{"formula": "Ag2HgSnSe4", "sg": "#31", "case": "Au-for-Hg substitution (Au_Hg), 1 in 4", "xc": "HSE06", "remark": "doubtful: it includes the strain energy of another functional's geometry", "substitutional energy [eV]": 1.46}
{"formula": "Ti3Cu2Al", "sg": "#123", "case": "Pt-for-Cu substitution (Pt_Cu), 1 in 8", "xc": "PBEsol", "substitutional energy [eV]": -1.70}
{"formula": "α-As2Te3", "sg": "C2/m", "case": "Cd substituting for Te (site 3 of 3), 1 in 18", "xc": "r2SCAN+rVV10", "substitutional energy [eV]": 0.62}
{"formula": "Cu2CdSnS3Se", "sg": "#8", "case": "Al-for-Sn substitution (Al_Sn), 1 in 4", "xc": "r²SCAN", "substitutional energy [eV]": -1.67}
{"formula": "HfGe2", "sg": "#15", "case": "Zr-for-Hf substitution (Zr_Hf), 1 in 10", "xc": "r²SCAN", "substitutional energy [eV]": -0.45}
{"formula": "2Ha-TaSe2", "case": "Sc-for-Ta substitution (Sc_Ta), 1 in 8", "xc": "mBEEF", "remark": "doubtful: it includes the strain energy of another functional's geometry", "substitutional energy [eV]": -1.30}
{"formula": "V2Ir3Zn", "sg": "P4/mmm", "case": "Au substituting for Zn, 1 in 4", "xc": "LDA", "remark": "doubtful: it includes the strain energy of another functional's geometry", "substitutional energy [eV]": 1.59}
{"formula": "cubic K3Bi", "case": "Se-for-Bi substitution (Se_Bi), 1 in 8", "xc": "r2SCAN+D4", "remark": "doubtful", "substitutional energy [eV]": -0.65}
{"formula": "Mo2SSe2Te", "case": "P-for-Se substitution (P_Se) (site 2 of 2) in a sheet, 1 in 12", "xc": "PET-OMat-S (machine-learned potential)", "substitutional energy [eV]": 0.97}
{"formula": "Zr3Ni", "sg": "#63", "case": "Zn-for-Ni substitution (Zn_Ni), 1 in 6", "xc": "BEEF-vdW", "remark": "doubtful: it includes the strain energy of another functional's geometry", "substitutional energy [eV]": 0.88}
{"formula": "Li2Ta2Se3S", "sg": "#156", "case": "As-for-Se substitution (As_Se) (site 3 of 3), 1 in 12", "xc": "r²SCAN", "substitutional energy [eV]": 1.13}
{"formula": "Hf3ZrN2", "sg": "#164", "case": "W-for-Zr substitution (W_Zr), 1 in 6", "xc": "r2SCAN+SOC", "remark": "doubtful: it includes the strain energy of another functional's geometry", "substitutional energy [eV]": 1.74}
{"formula": "Cd4Hg2Se5Te", "sg": "#156", "case": "Al-for-Hg substitution (Al_Hg) (site 2 of 2), 1 in 6", "xc": "PET-OMat-S (machine-learned potential)", "substitutional energy [eV]": -1.16}
{"formula": "NbTe4", "sg": "#15", "case": "Pb-for-Nb substitution (Pb_Nb), 1 in 6", "xc": "HSE06", "remark": "doubtful: it includes the strain energy of another functional's geometry", "substitutional energy [eV]": 2.58}
{"formula": "Fe2CoGaC", "sg": "#10", "case": "B-for-C substitution (B_C), 1 in 6", "xc": "PET-OMat-S (machine-learned potential)", "substitutional energy [eV]": 0.12}
{"formula": "La6IrCo", "sg": "#148", "case": "Pd-for-Co substitution (Pd_Co), 1 in 4", "xc": "MACE-MPA-0 (machine-learned potential)", "substitutional energy [eV]": -0.86}
{"formula": "akimotoite (MgSiO3)", "sg": "R-3", "case": "Ru substituting for Mg, 1 in 14", "xc": "AM05", "remark": "doubtful: it includes the strain energy of another functional's geometry", "substitutional energy [eV]": 6.27}
{"formula": "AgCu4Sn", "sg": "#216", "case": "In-for-Sn substitution (In_Sn), 1 in 4", "xc": "r²SCAN", "substitutional energy [eV]": -0.22}
{"formula": "anatase TiO2", "case": "K substituting for Ti, sublattice concentration 1/10", "xc": "PBEsol", "substitutional energy [eV]": 11.55}
{"formula": "CaZrTi2O7", "sg": "#5", "case": "P-for-O substitution (P_O) (site 3 of 4), 1 in 21", "xc": "SevenNet-0+D3(BJ) (machine-learned potential)", "substitutional energy [eV]": 5.68}
{"formula": "X2-Y2SiO5", "case": "Sr-for-Y substitution (Sr_Y) (6-fold site), 1 in 8", "xc": "PBEsol", "substitutional energy [eV]": 4.32}
{"formula": "CdZn5S2Se4", "sg": "#156", "case": "Cl-for-Se substitution (Cl_Se) (site 1 of 4), 1 in 12", "xc": "SG4", "substitutional energy [eV]": 1.27}
{"formula": "CoPtPdCu", "sg": "#99", "case": "Ni-for-Co substitution (Ni_Co), 1 in 8", "xc": "MACE-MPA-0 (machine-learned potential)", "substitutional energy [eV]": -0.02}
{"formula": "In3Ga2AlN6", "sg": "R3", "case": "Cd substituting for Ga (site 1 of 2), 1 in 4", "xc": "PBEsol+D3(BJ)", "remark": "doubtful: it includes the strain energy of another functional's geometry", "substitutional energy [eV]": 3.04}
{"formula": "Nb2TiSiC4", "sg": "P3m1", "case": "V substituting for Nb (site 2 of 2), 1 in 8", "xc": "PET-MAD-S 1.6 (machine-learned potential)", "substitutional energy [eV]": 0.07}
{"formula": "Hf4SbAs2P", "sg": "#187", "case": "Sn-for-Sb substitution (Sn_Sb), 1 in 4", "xc": "r²SCAN", "substitutional energy [eV]": 0.74}
{"formula": "orthorhombic SiS2", "sg": "Ibam", "case": "Cu substituting for Si, 1 in 12", "xc": "rVV10", "substitutional energy [eV]": 3.57}
{"formula": "CaAu6Ge2", "sg": "P4/mmm", "case": "Zn substituting for Au (12-fold site), 1 in 24", "xc": "PET-OMat-S (machine-learned potential)", "substitutional energy [eV]": -0.32}
{"formula": "LaPt2Ga", "sg": "#62", "case": "Pd-for-Pt substitution (Pd_Pt) (5-fold site), 1 in 16", "xc": "LDA", "remark": "doubtful: it includes the strain energy of another functional's geometry", "substitutional energy [eV]": 0.31}
{"formula": "Au3Cu13", "sg": "#38", "case": "Pd-for-Au substitution (Pd_Au) (next to 2 Au and 10 Cu), 1 in 6", "xc": "SOGGA", "substitutional energy [eV]": -0.30}
{"formula": "ScTiIr", "sg": "#157", "case": "Mn-for-Ti substitution (Mn_Ti), 1 in 9", "xc": "BEEF-vdW", "remark": "doubtful: it includes the strain energy of another functional's geometry", "substitutional energy [eV]": 0.45}
{"formula": "CuPN2", "sg": "I-42d", "case": "In substituting for P, 1 in 8", "xc": "r²SCAN", "remark": "doubtful", "substitutional energy [eV]": 3.14}